First-principles data

scheelite-type EuMoO4 by r2SCAN+U → bulk modulus 76 GPa
MnSnF4 in No. 2 by r2SCAN+U → bulk modulus 25 GPa